Calculated properties

HSE predicts that a mercury dopant on a magnesium site in rock-salt magnesia (charge +2, spin 1, about Oh symmetry, nucleus: Mg with 6 O at 2.05 to 2.16 Å, 3.05 Å from the atom with the most spin, mean of 12 alike) (remark: the sign means little, as η is near 1) has a ²⁵Mg nuclear quadrupole coupling constant of 2.39 MHz and an EFG asymmetry parameter η of 0.93.